Simulation summary

formula & system & theory & net spin magnetization summed over all Al sites [electrons] & net spin magnetization summed over all O sites [electrons] & net spin magnetization summed over all Y sites [electrons] \\
\hline
corundum (Al$_{2}$O$_{3}$) & complex formed by Y substituting for Al and Y substituting for Al, +2 charge state, S = 1, near-C1 symmetry & DFT-HSE06 & -0.04 & 2.03 & 0.01 \\